DFT results

compound  system  method  remark  NQCC C_Q for ¹⁷O [MHz]
amorphous InGaZnO_x (In/Ga/Zn molar ratio 3/1/1)  O atom (bonded to 2 In and 1 Ga; 2.99 Å from the defect) at an O vacancy (charge +2; the missing O was bonded to 2 In and 2 Zn; nearest metals In at 2.2 Å, In at 2.3 Å, Zn at 2.4 Å, Zn at 2.8 Å and Zn at 3.0 Å)  HSE06 on r2SCAN geometries  such values missed their lab check; a learned potential made the glass  2.83